Relaxed structures from a DFT study of these cases:
- atomic F on the Ru/Si-terminated CsCl-type RuSi(110) surface; 1.4 F atoms/nm²
- subsurface interstitial F under the Ru/Si-terminated CsCl-type RuSi(110) surface; 1.4 F atoms/nm²
- inward diffusion of F at the Ru/Si-terminated CsCl-type RuSi(110) surface; 1.4 F atoms/nm²
- outward diffusion of F at the Ru/Si-terminated CsCl-type RuSi(110) surface; 1.4 F atoms/nm²
- the transition state for diffusion of F into the Ru/Si-terminated CsCl-type RuSi(110) surface; 1.4 F atoms/nm²

They can include metastable forms, forms that only their symmetry keeps from distorting, and reference structures, such as a clean host or a free molecule. Many lattices were held, and may come from another functional. Learned potentials proposed many of the starting structures, and made any amorphous part.

A slab (1 F, 36 Ru and 36 Si atoms), relaxed in rev-vdW-DF2 with the first 24 atoms held:
73
Lattice="8.7915 0 0 -2.9305 8.2887 0 0 0 23.9" pbc="T T F"
Ru 4.396 0 5.5
Si 1.954 0.691 5.5
Ru -0.488 1.381 5.5
Si 5.861 2.072 5.5
Ru 3.419 2.763 5.5
Si 0.977 3.454 5.5
Ru -1.465 4.144 5.5
Si 4.884 4.835 5.5
Ru 2.442 5.526 5.5
Si 0 6.216 5.5
Ru -2.442 6.907 5.5
Si 3.907 7.598 5.5
Si 0 0 7.572
Ru 6.349 0.691 7.572
Si 3.907 1.381 7.572
Ru 1.465 2.072 7.572
Si -0.977 2.763 7.572
Ru 5.373 3.454 7.572
Si 2.93 4.144 7.572
Ru 0.488 4.835 7.572
Si -1.954 5.526 7.572
Ru 4.396 6.216 7.572
Si 1.954 6.907 7.572
Ru -0.489 7.598 7.572
Ru 4.395 0 9.628
Si 1.955 0.69 9.649
Ru -0.48 1.385 9.623
Si 5.861 2.072 9.648
Ru 3.419 2.763 9.628
Si 0.977 3.454 9.648
Ru 7.318 4.141 9.623
Si 4.883 4.836 9.649
Ru 2.443 5.526 9.628
Si -0.003 6.216 9.646
Ru -2.442 6.908 9.618
Si 3.91 7.599 9.646
Ru 6.362 0.696 11.682
Si 3.91 1.379 11.738
Ru 1.471 2.074 11.699
Si -0.977 2.762 11.729
Ru 5.367 3.453 11.699
Si 2.928 4.147 11.738
Ru 0.476 4.83 11.682
Si -1.949 5.526 11.726
Ru 4.409 6.223 11.688
Si 1.954 6.907 11.717
Ru -0.501 7.592 11.688
Si 5.857 8.287 11.726
Ru 4.393 0.022 13.68
Ru 8.304 1.377 13.73
Ru 3.419 2.763 13.747
Ru -1.464 4.146 13.73
Ru 2.446 5.503 13.68
Ru -2.441 6.906 13.738
Si 1.96 0.69 13.836
Si 5.862 2.073 13.838
Si 0.977 3.453 13.837
Si 4.878 4.835 13.835
Si 0.031 6.227 13.849
Si 3.877 7.587 13.849
Ru 6.333 0.678 15.77
Ru 1.459 2.066 15.774
Ru 5.379 3.46 15.774
Ru 0.506 4.849 15.77
Ru 4.361 6.216 15.77
Ru -0.453 7.599 15.77
Si 3.928 1.339 15.93
Si -0.977 2.763 15.921
Si 2.91 4.187 15.93
Si 6.814 5.545 15.918
Si -2.906 8.27 15.918
Si 1.955 6.906 16.525
F 1.954 6.907 18.171

A slab (1 F, 36 Ru and 36 Si atoms), relaxed in rev-vdW-DF2 with the first 24 atoms held:
73
Lattice="8.7915 0 0 -2.9305 8.2887 0 0 0 23.9" pbc="T T F"
Ru 4.396 0 5.5
Si 1.954 0.691 5.5
Ru -0.488 1.381 5.5
Si 5.861 2.072 5.5
Ru 3.419 2.763 5.5
Si 0.977 3.454 5.5
Ru -1.465 4.144 5.5
Si 4.884 4.835 5.5
Ru 2.442 5.526 5.5
Si 0 6.216 5.5
Ru -2.442 6.907 5.5
Si 3.907 7.598 5.5
Si 0 0 7.572
Ru 6.349 0.691 7.572
Si 3.907 1.381 7.572
Ru 1.465 2.072 7.572
Si -0.977 2.763 7.572
Ru 5.373 3.454 7.572
Si 2.93 4.144 7.572
Ru 0.488 4.835 7.572
Si -1.954 5.526 7.572
Ru 4.396 6.216 7.572
Si 1.954 6.907 7.572
Ru -0.489 7.598 7.572
Ru 1.401 8.255 9.549
Si 5.859 2.085 9.607
Ru -1.438 4.18 9.619
Si 3.914 7.564 9.605
Si 1.959 0.7 9.671
Ru -0.492 1.397 9.659
Ru 3.424 2.765 9.654
Si 0.998 3.44 9.666
Si 4.906 4.841 9.695
Ru 2.462 5.514 9.65
Si 0.015 6.23 9.665
Ru -2.431 6.924 9.656
Ru 6.183 0.591 11.447
Si -0.895 2.95 11.646
Ru 5.449 3.449 11.69
Ru 0.542 4.877 11.75
Si 1.987 6.88 11.745
Si -2.832 8.252 11.743
Si 3.911 1.393 11.758
Ru 1.442 2.07 11.755
Si 2.983 4.147 11.773
Si -1.931 5.539 11.817
Ru 4.426 6.238 11.753
Ru -0.438 7.614 11.761
F 7.096 1.374 13.096
Ru 3.508 2.784 13.723
Ru -1.383 4.137 13.842
Ru 2.495 5.508 13.814
Ru -2.399 6.941 13.815
Ru 1.595 8.28 13.768
Si 4.991 4.842 13.942
Si 0.073 6.2 13.912
Si 2.192 0.687 14.018
Si 1.161 3.475 14.044
Si 3.975 7.426 14.035
Si 5.772 2.15 14.122
Ru -0.009 1.47 14.235
Ru 6.538 0.667 15.902
Ru 0.556 4.825 15.904
Ru 4.496 6.196 15.937
Ru -0.356 7.522 15.877
Ru 5.423 3.464 15.956
Ru 1.954 2.126 16.065
Si -0.872 2.805 16.111
Si -1.88 5.502 16.09
Si 2.076 6.907 16.149
Si 0.233 0.001 16.171
Si 4.162 1.159 16.214
Si 3.009 4.293 16.16

A slab (1 F, 36 Ru and 36 Si atoms), relaxed in rev-vdW-DF2 with the first 24 atoms held:
73
Lattice="8.7915 0 0 -2.9305 8.2887 0 0 0 23.9" pbc="T T F"
Ru 4.396 0 5.5
Si 1.954 0.691 5.5
Ru -0.488 1.381 5.5
Si 5.861 2.072 5.5
Ru 3.419 2.763 5.5
Si 0.977 3.454 5.5
Ru -1.465 4.144 5.5
Si 4.884 4.835 5.5
Ru 2.442 5.526 5.5
Si 0 6.216 5.5
Ru -2.442 6.907 5.5
Si 3.907 7.598 5.5
Si 0 0 7.572
Ru 6.349 0.691 7.572
Si 3.907 1.381 7.572
Ru 1.465 2.072 7.572
Si -0.977 2.763 7.572
Ru 5.373 3.454 7.572
Si 2.93 4.144 7.572
Ru 0.488 4.835 7.572
Si -1.954 5.526 7.572
Ru 4.396 6.216 7.572
Si 1.954 6.907 7.572
Ru -0.489 7.598 7.572
Si 1.794 0.636 9.492
Ru -0.486 1.4 9.636
Ru 3.434 2.824 9.617
Ru -1.464 4.144 9.619
Ru 1.515 8.242 9.618
Si 5.873 2.083 9.716
Si 0.953 3.476 9.688
Si 4.886 4.84 9.69
Ru 2.439 5.52 9.65
Si 0.009 6.181 9.689
Ru 6.353 6.893 9.67
Si 3.924 7.585 9.691
Si 3.362 1.188 11.208
Ru 6.528 0.63 11.749
Ru 0.481 4.829 11.736
Ru 4.382 6.204 11.734
Ru 1.389 2.116 11.808
Si 7.77 2.779 11.828
Ru 5.47 3.601 11.768
Si 2.946 4.148 11.845
Si 6.834 5.506 11.796
Si 1.98 6.917 11.841
Ru -0.507 7.51 11.821
Si -2.922 8.268 11.808
F 4.461 1.572 12.313
Ru 2.429 5.524 13.794
Ru 6.339 6.896 13.804
Ru -0.442 1.387 13.855
Ru -1.403 4.173 13.87
Si 4.911 4.841 13.944
Si 3.93 7.618 13.943
Si 2.006 0.711 13.986
Ru 3.406 2.875 14.032
Si 0.999 3.459 13.988
Si 0.022 6.224 13.97
Ru 1.528 8.201 14.033
Si 5.985 2.113 14.14
Ru 1.444 2.052 15.95
Ru 0.538 4.859 15.92
Ru 4.375 6.214 15.866
Ru -0.544 7.578 15.914
Ru 6.434 0.693 15.978
Ru 5.442 3.514 15.969
Si 3.937 1.388 16.077
Si -0.942 2.792 16.089
Si 2.942 4.137 16.063
Si -1.947 5.552 16.084
Si 1.958 6.93 16.063
Si -2.912 8.261 16.088

A slab (1 F, 36 Ru and 36 Si atoms), relaxed in rev-vdW-DF2 with the first 24 atoms held:
73
Lattice="8.7915 0 0 -2.9305 8.2887 0 0 0 23.9" pbc="T T F"
Ru 4.396 0 5.5
Si 1.954 0.691 5.5
Ru -0.488 1.381 5.5
Si 5.861 2.072 5.5
Ru 3.419 2.763 5.5
Si 0.977 3.454 5.5
Ru -1.465 4.144 5.5
Si 4.884 4.835 5.5
Ru 2.442 5.526 5.5
Si 0 6.216 5.5
Ru -2.442 6.907 5.5
Si 3.907 7.598 5.5
Si 0 0 7.572
Ru 6.349 0.691 7.572
Si 3.907 1.381 7.572
Ru 1.465 2.072 7.572
Si -0.977 2.763 7.572
Ru 5.373 3.454 7.572
Si 2.93 4.144 7.572
Ru 0.488 4.835 7.572
Si -1.954 5.526 7.572
Ru 4.396 6.216 7.572
Si 1.954 6.907 7.572
Ru -0.489 7.598 7.572
Ru 4.396 0.006 9.62
Ru 8.294 1.372 9.604
Si 5.862 2.069 9.649
Ru 3.422 2.764 9.613
Ru -1.448 4.154 9.603
Si 4.89 4.835 9.641
Ru 2.432 5.529 9.643
Ru 6.338 6.91 9.631
Si 1.949 0.689 9.651
Si 0.974 3.437 9.65
Si -0.014 6.242 9.654
Si 3.915 7.604 9.654
Ru 1.438 2.098 11.637
Ru 5.403 3.47 11.641
Ru 6.358 0.689 11.663
Si 7.809 2.746 11.711
Si 2.943 4.15 11.684
Ru 0.448 4.832 11.699
Si 6.82 5.533 11.732
Ru 4.398 6.233 11.714
Si 1.96 6.898 11.74
Ru -0.468 7.57 11.67
Si 0.062 0.039 11.831
Si 3.871 1.296 11.763
Ru 3.476 2.781 13.561
Si 0.929 3.456 13.676
Ru 2.415 5.483 13.728
Ru 8.2 1.444 13.764
Si 5.826 2.026 13.835
Ru 7.233 4.143 13.769
Si 4.865 4.772 13.794
Si -0.002 6.231 13.791
Ru 6.351 6.878 13.774
Ru 1.585 8.245 13.769
Si 3.931 7.532 13.893
F 2.194 1.744 14.914
Si 1.088 0.428 15.256
Ru 0.51 4.526 15.745
Ru 5.14 3.263 15.78
Ru 4.393 6.051 15.81
Ru 6.44 0.554 15.86
Ru -0.227 7.18 15.918
Si 7.49 2.857 16
Si 6.795 5.394 15.965
Si 2.072 6.686 15.977
Si 4.138 0.916 16.099
Si 2.864 4.189 16.107
Ru 0.186 1.481 17.025
Si 5.152 7.727 17.238

A slab (1 F, 36 Ru and 36 Si atoms), relaxed in rev-vdW-DF2 with the first 24 atoms held:
73
Lattice="8.7915 0 0 -2.9305 8.2887 0 0 0 23.9" pbc="T T F"
Ru 4.396 0 5.5
Si 1.954 0.691 5.5
Ru -0.488 1.381 5.5
Si 5.861 2.072 5.5
Ru 3.419 2.763 5.5
Si 0.977 3.454 5.5
Ru -1.465 4.144 5.5
Si 4.884 4.835 5.5
Ru 2.442 5.526 5.5
Si 0 6.216 5.5
Ru -2.442 6.907 5.5
Si 3.907 7.598 5.5
Si 0 0 7.572
Ru 6.349 0.691 7.572
Si 3.907 1.381 7.572
Ru 1.465 2.072 7.572
Si -0.977 2.763 7.572
Ru 5.373 3.454 7.572
Si 2.93 4.144 7.572
Ru 0.488 4.835 7.572
Si -1.954 5.526 7.572
Ru 4.396 6.216 7.572
Si 1.954 6.907 7.572
Ru -0.489 7.598 7.572
Ru 4.403 0 9.604
Ru 8.294 1.369 9.608
Ru 3.44 2.768 9.61
Ru -1.464 4.144 9.613
Ru 2.438 5.522 9.631
Ru 6.326 6.901 9.624
Si 1.959 0.692 9.656
Si 5.863 2.062 9.654
Si 0.977 3.454 9.658
Si 4.881 4.834 9.664
Si 0.001 6.208 9.66
Si 3.908 7.595 9.661
Ru 1.452 2.138 11.603
Ru -0.458 7.529 11.607
Ru 6.349 0.674 11.669
Si 3.966 1.399 11.689
Si -0.972 2.778 11.712
Ru 5.391 3.455 11.682
Ru 0.468 4.825 11.704
Si -1.941 5.516 11.737
Ru 4.378 6.212 11.718
Si 1.954 6.9 11.749
Si 2.926 4.144 11.752
Si -2.897 8.287 11.751
F 2.336 0.779 13.475
Ru 8.188 1.428 13.695
Ru 6.293 6.786 13.743
Ru 3.503 2.854 13.786
Ru 7.309 4.12 13.778
Ru 2.392 5.496 13.762
Ru 1.644 8.24 13.844
Si 0.995 3.411 13.912
Si 4.871 4.778 13.892
Si -0.014 6.221 13.899
Si 3.927 7.571 13.93
Si 5.842 2.063 13.954
Si 1.256 0.491 14.669
Ru 0.442 4.82 15.83
Ru 4.352 6.15 15.839
Ru 6.502 0.637 15.925
Ru 5.392 3.407 15.894
Si 3.982 1.295 15.972
Si -0.974 2.768 16.017
Si 2.927 4.187 15.975
Si 6.805 5.445 16.033
Si 1.966 6.892 16.007
Ru 1.559 2.218 16.068
Ru -0.523 7.458 16.055
Si 5.814 7.864 16.726

A slab (1 F, 36 Ru and 36 Si atoms), relaxed in rev-vdW-DF2 with the first 24 atoms held:
73
Lattice="8.7915 0 0 -2.9305 8.2887 0 0 0 23.9" pbc="T T F"
Ru 4.396 0 5.5
Si 1.954 0.691 5.5
Ru -0.488 1.381 5.5
Si 5.861 2.072 5.5
Ru 3.419 2.763 5.5
Si 0.977 3.454 5.5
Ru -1.465 4.144 5.5
Si 4.884 4.835 5.5
Ru 2.442 5.526 5.5
Si 0 6.216 5.5
Ru -2.442 6.907 5.5
Si 3.907 7.598 5.5
Si 0 0 7.572
Ru 6.349 0.691 7.572
Si 3.907 1.381 7.572
Ru 1.465 2.072 7.572
Si -0.977 2.763 7.572
Ru 5.373 3.454 7.572
Si 2.93 4.144 7.572
Ru 0.488 4.835 7.572
Si -1.954 5.526 7.572
Ru 4.396 6.216 7.572
Si 1.954 6.907 7.572
Ru -0.489 7.598 7.572
Ru 8.284 1.369 9.607
Ru 3.436 2.77 9.606
Si 0.967 3.444 9.65
Ru -1.45 4.151 9.602
Ru 2.43 5.525 9.641
Ru 6.344 6.913 9.633
Ru 1.468 8.286 9.614
Si 1.953 0.684 9.658
Si 5.865 2.068 9.66
Si 4.889 4.837 9.653
Si -0.007 6.225 9.667
Si 3.912 7.602 9.665
Ru 1.451 2.117 11.596
Ru 6.344 0.684 11.679
Si 3.931 1.339 11.684
Si 7.812 2.74 11.726
Ru 5.414 3.477 11.656
Si 2.93 4.175 11.691
Ru 0.436 4.806 11.717
Si 6.835 5.52 11.737
Ru 4.399 6.228 11.708
Ru -0.444 7.54 11.664
Si 0.058 0.013 11.811
Si 1.967 6.891 11.777
Ru 3.454 2.829 13.597
Ru 8.2 1.409 13.741
Ru 2.402 5.489 13.727
F 2.397 0.95 13.778
Si 0.956 3.434 13.789
Ru 7.251 4.097 13.817
Ru 6.31 6.778 13.769
Si 5.831 2.017 13.92
Si 4.834 4.754 13.876
Si -0.009 6.199 13.892
Ru 1.649 8.212 13.861
Si 3.943 7.512 13.966
Si 1.255 0.418 14.831
Ru 0.51 4.64 15.812
Ru 6.489 0.58 15.941
Ru 5.131 3.235 15.854
Ru 4.382 6.029 15.863
Si 7.53 2.854 16.041
Si 2.63 3.371 16.021
Si 2.027 6.715 15.958
Si 6.788 5.329 16.086
Ru -0.382 7.279 16.059
Si 4.118 0.949 16.215
Ru 0.733 1.749 16.503
Si 5.686 7.786 16.784
